{"compound": "CdBr2", "system": "free-standing 2D crystal", "method": "r²SCAN", "remark": "doubtful", "hole mass (harmonic mean over directions) [m_e]": 0.972}
{"compound": "IrAlO4", "space_group": "Cmmm", "method": "GGA-PBEsol", "volume [Å³ per atom]": 9.8}